DFT results

crystal & symmetry & system & method & remark & result \\
\hline
gas-phase dissociative electron attachment e⁻ + SnMe(NH2) → SnMe + NH2⁻ & - & - & r2SCAN-D4//ωB97X-D3(BJ) & not checked against measurements & reaction threshold energy from thermochemistry at 0 K 2.59 eV \\
substitutional S atom in the top layer of W(100) & - & S shifts off the site during geometry optimization & r2SCAN+rVV10 on rescaled rev-vdW-DF2 geometries & the same calculation in rev-vdW-DF2 missed its lab check on pure metals; metastable, as the impurity lies over 1 eV lower away from the site & reaction energy for substituting S for W, consuming H2S(g) and releasing H2(g) and W(s) -1.97 eV; segregation energy relative to the equivalent site 4.6 Å below the surface (negative if this site is favored) -5.19 eV \\
complexation of aqueous Zr(OH)4(H2O)2 by C2H6O2 to form Zr(C2H5O2)(OH)3(H2O) plus 2 H2O & - & ligand, in any protonation state: ethylene glycol & PBE0-D3(BJ)/SMD//B3LYP-D4 with no outer waters & not checked against measurements, and ωB97M-V/SMD's mean absolute error on binding constants is 8.1 log units & decadic logarithm of Keq at 25 °C 1.5 \\
HfZrO4 & Pc & Pt on Hf's site, net spin 0 μB at charge -2 and 1 μB at charge -3, in a metastable form at charge -3 & HISS & one charge is never the lowest (negative U) & offset ΔQ of the potential energy curve minima for charge states -2 and -3 2.44 amu^½ Å; maximum atomic displacement between charge states -2 and -3 0.28 angstrom \\
gaseous GeFI & - & name: fluoroiodogermylene & B2GP-PLYP-D3(BJ)//ωB97X-D3(BJ) & - & first vertical ionization energy 9.73 eV \\
a-InGaZnO4 (cooling rate 3 K/ps) & - & O atom (bonded to 1 In and 2 Ga; 2.87 Å from the defect) at an O vacancy holding one H (charge +1; as H on metal; the missing O was bonded to 1 In, 1 Ga and 1 Zn; nearest metals In at 1.7 Å, Ga at 2.1 Å, Zn at 2.2 Å, Zn at 2.8 Å and Ga at 3.0 Å) & r²SCAN & not checked against measurements; a learned potential made the glass; without the cell's charged background, about 0.2 eV higher per unit of positive charge; with the core hole its sign may differ & O 1s binding energy shift in the initial-state approximation, relative to the O mean in the pristine film 0.35 eV; O 1s binding energy shift in the initial-state approximation, relative to the same atom without the defect 0.09 eV \\
cleavage of the FeI2–I bond in gas-phase FeI3 & - & - & CCSD(T)//ωB97X-D3(BJ) & not checked against measurements; some of this molecule's thresholds have a large triples correction & bond cleavage energy at 0 K 1.34 eV \\
gas-phase dissociative ionization e⁻ + SiCl3(NHMe) → SiCl3⁺ + NHMe + 2 e⁻ & - & - & B2GP-PLYP-D3(BJ)//ωB97X-D3(BJ) & not checked against measurements & reaction threshold energy from thermochemistry at 0 K 12.25 eV \\
Ru(0001) with its terrace covered by 8.9 F per nm² & - & etch step *RuO + *F → RuOF(g) (the Ru is an adatom, and takes F from the terrace), lateral cell area of 1.01 nm² & r2SCAN+rVV10 & not checked against measurements; a structure isn't fully relaxed & activation energy from the initial state 0.02 eV; backward barrier from the adsorbed product state 1.10 eV \\
bare Si(100) p(2×2) surface with tilted dimers & - & C atom (bonded to 3 H and C; one of 4 alike) of intact adsorbed Si(OEt)4, adsorption density 0.85 nm⁻² & HSE06 ΔSCF on r2SCAN+rVV10 geometries & its lab check passed, but had no case like this; at best metastable, as a reacted form is lower & C 1s core ionization energy (relative to the vacuum level of the surface with no adsorbate, calibrated using one experimental peak) 290.19 eV \\
perovskite (SrTiO3)_4 containing 1 Sr-site La and 1 Ti-site Al & - & most stable of the configurations considered, (001) layer under +2% equibiaxial strain, sp. gr. P1, a ≤ b (pseudocubic) & r2SCAN+rVV10 & not checked against measurements; functionals disagree on how polar it is; for one orientation of the dopants; the cell is polar, so this may be a frozen ferroelectric's response; omits the quantum motion that keeps real SrTiO3 non-polar; includes local shifts around the defects & ionic polarisation (point-charge model, formal valences) 8.5 μC/cm2 \\
quartz (SiO2) & P3221, No. 154 & As_{Si}-C_{Si} associate, charge +1, C1 symmetry, local vibrational mode: the 2nd highest of 2 & r²SCAN & its lab check passed, but had no case like this & harmonic vibrational frequency shift on substituting ¹³C for the defect's ¹²C -38.2 1/cm \\
Lu3Ge4 & Cmcm, No. 63 & r2SCAN-optimized geometry with lattice parameters a < b < c & r2SCAN with spin–orbit coupling & - & areal ballistic conductance for transport normal to the (001) plane 0.288 ×10¹⁵ S/m²; areal ballistic conductance for transport normal to the (100) plane 0.316 ×10¹⁵ S/m²; areal ballistic conductance for transport normal to the (010) plane 0.248 ×10¹⁵ S/m²; areal ballistic conductance for transport normal to the (110) plane 0.309 ×10¹⁵ S/m²; areal ballistic conductance for transport normal to the (101) plane 0.314 ×10¹⁵ S/m²; areal ballistic conductance for transport normal to the (011) plane 0.250 ×10¹⁵ S/m² \\
transition state of the gas-phase ligand exchange RhCp(CO)2 + AlCl3 → RhCl(CO)2 + AlCpCl2 & - & elementary reaction 1 of 2 in the spin-singlet route & ωB97X-D3(BJ) & - & unsigned imaginary frequency νi 107 1/cm; Hirshfeld charge of the first reactant fragment 0.35 e \\
6-cation-layer unsupported (001) slab of anatase TiO2 (space group I41/amd) & - & zero adsorbate coverage & r2SCAN+rVV10 & not checked against measurements & distance between cation planes 1 and 2, counting inward from the surface (average of top and bottom faces) 2.315 angstrom; distance between cation planes 2 and 3, counting inward from the surface (average of top and bottom faces) 2.390 angstrom; distance between cation planes 3 and 4, counting inward from the surface (average of top and bottom faces) 2.377 angstrom \\
one Cu adatom on the Mo(110) surface biaxially compressed by 3% & - & - & RPBE & the same calculation in r2SCAN+rVV10 missed its lab check on metal adatoms & atomic adsorption energy with respect to the isolated atom (negative means binding) -2.941 eV \\